{"formula": "trigonal cadmium mercury zinc sulfide Cd3HgZn2S6", "sg": "No. 156", "case": "N substituting for S (N_S) (site 5 of 6), 1 in 18", "xc": "LDA", "remark": "doubtful", "total magnetization of the cell [μB]": 0.129, "maximum site-projected spin moment [μB]": 0.014}
{"formula": "Sr3Ca4", "case": "(101) film, about 9 Å thick ({710} on the underlying cubic axes), with La for the outermost Ca", "xc": "PBEsol", "work function Φ [eV]": 2.7}